Simulation summary

monoclinic Al1 In1 S1 Se1 (space group Pm, monoclinic) by r2SCAN+D3(BJ) => formation energy per atom -0.80 eV per atom